Simulation summary

## Na2Li2ZrS2O2 [C2/m]
HSE06 hybrid DFT results
volume: 15 Å³/atom

## Y3Te2S2 [C2/m], (001) surface, 21.5 Å film
DFT (PBEsol) results
work function: 4.3 eV

## PdSiS2Se [C2/m]
HSE03 results
theoretical widest gap near the Fermi level: 1.971 eV
theoretical gap between filled and empty levels: 1.971 eV

## InAl₄As₃Sb₂ [Imm2]
HSE12s results
theoretical smallest direct gap: 1.591 eV